Simulation summary

Ta3Cr7FeAl [P3m1] was studied in SevenNet-0 (machine-learned potential), where its B0 equals 228 GPa. Al₂YScO₆ [P3̄m1, #164] was studied in GGA-PBEsol, where its B0 equals 195 GPa.